DFT results

binary-encounter-Bethe (BEB) theory on Hartree-Fock orbitals with an ωB97M-V threshold predicts that gaseous OsF5 (name: osmium pentafluoride) (remark: not checked against measurements; Hartree-Fock's electronic state may differ from DFT's) has a peak total electron-impact ionization cross section of 8.18 Å² and an electron energy at the peak of the ionization cross section of 126 eV.

binary-encounter-Bethe (BEB) theory on Hartree-Fock orbitals with an ωB97M-V threshold predicts that gaseous Hf(NCO)4 (name: tetrakis(isocyanato)hafnium) (remark: not checked against measurements; Hartree-Fock's electronic state may differ from DFT's) has a peak total electron-impact ionization cross section of 18.8 Å² and an electron energy at the peak of the ionization cross section of 96 eV.

binary-encounter-Bethe (BEB) theory on Hartree-Fock orbitals with an ωB97M-V threshold predicts that gaseous MgBr(OH) (name: bromo(hydroxo)magnesium) (remark: not checked against measurements) has a peak total electron-impact ionization cross section of 8.49 Å² and an electron energy at the peak of the ionization cross section of 64 eV.

binary-encounter-Bethe (BEB) theory on Hartree-Fock orbitals with an ωB97M-V threshold gives gaseous AgCl (name: silver monochloride) (remark: not checked against measurements; Hartree-Fock's electronic state may differ from DFT's) a peak total electron-impact ionization cross section of 8.85 Å² and an electron energy at the peak of the ionization cross section of 71 eV.

binary-encounter-Bethe (BEB) theory on Hartree-Fock orbitals with an ωB97M-V threshold predicts that gaseous CFCl2Br (name: bromodichlorofluoromethane) (remark: not checked against measurements) has a peak total electron-impact ionization cross section of 11.7 Å² and an electron energy at the peak of the ionization cross section of 77 eV.

binary-encounter-Bethe (BEB) theory on Hartree-Fock orbitals with an ωB97M-V threshold predicts that gaseous Zn(OtBu) (name: (tert-butoxo)zinc) (remark: not checked against measurements) has a peak total electron-impact ionization cross section of 14.9 Å² and an electron energy at the peak of the ionization cross section of 80 eV.

binary-encounter-Bethe (BEB) theory on Hartree-Fock orbitals with an ωB97M-V threshold gives gaseous Sn(OMe)4 (name: tetramethoxotin) (remark: not checked against measurements) a peak total electron-impact ionization cross section of 20.3 Å² and an electron energy at the peak of the ionization cross section of 84 eV.

binary-encounter-Bethe (BEB) theory on Hartree-Fock orbitals with an ωB97M-V threshold predicts that gaseous Sb(SH)3 (name: tris(sulfanyl)antimony) (remark: not checked against measurements) has a peak total electron-impact ionization cross section of 16.2 Å² and an electron energy at the peak of the ionization cross section of 60 eV.

binary-encounter-Bethe (BEB) theory on Hartree-Fock orbitals with an ωB97M-V threshold gives gaseous SiCl3(OSiMe3) (name: trichloro(trimethylsiloxy)silane) (remark: not checked against measurements) a peak total electron-impact ionization cross section of 23.7 Å² and an electron energy at the peak of the ionization cross section of 74 eV.

binary-encounter-Bethe (BEB) theory on Hartree-Fock orbitals with an ωB97M-V threshold gives gaseous Te(SH)2 (name: bis(sulfanyl)tellurium) (remark: not checked against measurements) a peak total electron-impact ionization cross section of 13.1 Å² and an electron energy at the peak of the ionization cross section of 58 eV.

binary-encounter-Bethe (BEB) theory on Hartree-Fock orbitals with an ωB97M-V threshold predicts that gaseous NiCl2(cod) (name: dichloro(1,5-cyclooctadiene)nickel) (remark: not checked against measurements; Hartree-Fock's electronic state may differ from DFT's) has a peak total electron-impact ionization cross section of 26.5 Å² and an electron energy at the peak of the ionization cross section of 77 eV.

binary-encounter-Bethe (BEB) theory on Hartree-Fock orbitals with an ωB97M-V threshold predicts that gaseous MoCl(NCMe) (name: (acetonitrile)chloromolybdenum) (remark: not checked against measurements; Hartree-Fock's electronic state may differ from DFT's; a ground state's spin is unsure) has a peak total electron-impact ionization cross section of 15.5 Å² and an electron energy at the peak of the ionization cross section of 69 eV.

binary-encounter-Bethe (BEB) theory on Hartree-Fock orbitals with an ωB97M-V threshold gives gaseous InMe2(NEtMe) (name: (ethylmethylamido)dimethylindium) (remark: not checked against measurements) a peak total electron-impact ionization cross section of 20.9 Å² and an electron energy at the peak of the ionization cross section of 75 eV.

binary-encounter-Bethe (BEB) theory on Hartree-Fock orbitals with an ωB97M-V threshold gives gaseous IrH2Cl2 (name: dichlorodihydridoiridium) (remark: not checked against measurements; Hartree-Fock's electronic state may differ from DFT's) a peak total electron-impact ionization cross section of 11.9 Å² and an electron energy at the peak of the ionization cross section of 74 eV.

binary-encounter-Bethe (BEB) theory on Hartree-Fock orbitals with an ωB97M-V threshold gives gaseous AsFCl (name: chlorofluoroarsenic) (remark: not checked against measurements) a peak total electron-impact ionization cross section of 7.23 Å² and an electron energy at the peak of the ionization cross section of 76 eV.

binary-encounter-Bethe (BEB) theory on Hartree-Fock orbitals with an ωB97M-V threshold gives gaseous WClBr4 (name: tetrabromochlorotungsten) (remark: not checked against measurements; its ionization threshold is unsure; Hartree-Fock's electronic state may differ from DFT's) a peak total electron-impact ionization cross section of 22.3 Å² and an electron energy at the peak of the ionization cross section of 66 eV.

binary-encounter-Bethe (BEB) theory on Hartree-Fock orbitals with an ωB97M-V threshold gives gaseous Ge(GeH3)Cl3 (name: trichloro(germyl)germane) (remark: not checked against measurements) a peak total electron-impact ionization cross section of 16.1 Å² and an electron energy at the peak of the ionization cross section of 67 eV.

binary-encounter-Bethe (BEB) theory on Hartree-Fock orbitals with an ωB97M-V threshold gives gaseous AuMe3(PMe3) (name: trimethyl(trimethylphosphine)gold) (remark: not checked against measurements; Hartree-Fock's electronic state may differ from DFT's) a peak total electron-impact ionization cross section of 26.9 Å² and an electron energy at the peak of the ionization cross section of 74 eV.

binary-encounter-Bethe (BEB) theory on Hartree-Fock orbitals with an ωB97M-V threshold gives gaseous MoMeCl4 (name: tetrachloro(methyl)molybdenum) (remark: not checked against measurements; Hartree-Fock's electronic state may differ from DFT's) a peak total electron-impact ionization cross section of 18.7 Å² and an electron energy at the peak of the ionization cross section of 74 eV.

binary-encounter-Bethe (BEB) theory on Hartree-Fock orbitals with an ωB97M-V threshold predicts that gaseous MgCp(NHMe) (name: (cyclopentadienyl)(methylamido)magnesium) (remark: not checked against measurements) has a peak total electron-impact ionization cross section of 19.0 Å² and an electron energy at the peak of the ionization cross section of 70 eV.

binary-encounter-Bethe (BEB) theory on Hartree-Fock orbitals with an ωB97M-V threshold gives gaseous GeH2(SMe2) (name: (dimethyl sulfide)dihydridogermanium) (remark: not checked against measurements) a peak total electron-impact ionization cross section of 14.2 Å² and an electron energy at the peak of the ionization cross section of 62 eV.

binary-encounter-Bethe (BEB) theory on Hartree-Fock orbitals with an ωB97M-V threshold gives gaseous GaF3(OMe2) (name: (dimethyl ether)trifluorogallium) (remark: not checked against measurements) a peak total electron-impact ionization cross section of 11.5 Å² and an electron energy at the peak of the ionization cross section of 106 eV.

binary-encounter-Bethe (BEB) theory on Hartree-Fock orbitals with an ωB97M-V threshold predicts that gaseous Mo(CF3)F5 (name: pentafluoro(trifluoromethyl)molybdenum) (remark: not checked against measurements; Hartree-Fock's electronic state may differ from DFT's) has a peak total electron-impact ionization cross section of 11.7 Å² and an electron energy at the peak of the ionization cross section of 129 eV.

binary-encounter-Bethe (BEB) theory on Hartree-Fock orbitals with an ωB97M-V threshold gives gaseous GeMe3(NHtBu) (name: (tert-butylamino)trimethylgermane) (remark: not checked against measurements) a peak total electron-impact ionization cross section of 25.0 Å² and an electron energy at the peak of the ionization cross section of 74 eV.

binary-encounter-Bethe (BEB) theory on Hartree-Fock orbitals with an ωB97M-V threshold gives gaseous BEtCl2 (name: dichloro(ethyl)borane) (remark: not checked against measurements) a peak total electron-impact ionization cross section of 13.2 Å² and an electron energy at the peak of the ionization cross section of 73 eV.

binary-encounter-Bethe (BEB) theory on Hartree-Fock orbitals with an ωB97M-V threshold gives gaseous Cu(OEt) (name: ethoxocopper) (remark: not checked against measurements; Hartree-Fock's electronic state may differ from DFT's) a peak total electron-impact ionization cross section of 10.2 Å² and an electron energy at the peak of the ionization cross section of 97 eV.

binary-encounter-Bethe (BEB) theory on Hartree-Fock orbitals with an ωB97M-V threshold gives gaseous MgCp (name: (cyclopentadienyl)magnesium) (remark: not checked against measurements) a peak total electron-impact ionization cross section of 14.1 Å² and an electron energy at the peak of the ionization cross section of 63 eV.

binary-encounter-Bethe (BEB) theory on Hartree-Fock orbitals with an ωB97M-V threshold predicts that gaseous Ge(SiMe3)Cl3 (name: trichloro(trimethylsilyl)germane) (remark: not checked against measurements) has a peak total electron-impact ionization cross section of 23.3 Å² and an electron energy at the peak of the ionization cross section of 70 eV.

binary-encounter-Bethe (BEB) theory on Hartree-Fock orbitals with an ωB97M-V threshold predicts that gaseous Hf(NMe2) (name: (dimethylamido)hafnium) (remark: not checked against measurements; Hartree-Fock's electronic state may differ from DFT's) has a peak total electron-impact ionization cross section of 14.1 Å² and an electron energy at the peak of the ionization cross section of 60 eV.

binary-encounter-Bethe (BEB) theory on Hartree-Fock orbitals with an ωB97M-V threshold predicts that gaseous Mo(NtBu)2Br (name: bromobis(tert-butylimido)molybdenum) (remark: not checked against measurements; Hartree-Fock's electronic state may differ from DFT's) has a peak total electron-impact ionization cross section of 32.3 Å² and an electron energy at the peak of the ionization cross section of 75 eV.

binary-encounter-Bethe (BEB) theory on Hartree-Fock orbitals with an ωB97M-V threshold gives gaseous AsCl2Br (name: bromodichloroarsine) (remark: not checked against measurements) a peak total electron-impact ionization cross section of 13.2 Å² and an electron energy at the peak of the ionization cross section of 66 eV.

binary-encounter-Bethe (BEB) theory on Hartree-Fock orbitals with an ωB97M-V threshold gives gaseous Mg(thd) (name: (2,2,6,6-tetramethyl-3,5-heptanedionato)magnesium) (remark: not checked against measurements) a peak total electron-impact ionization cross section of 31.1 Å² and an electron energy at the peak of the ionization cross section of 76 eV.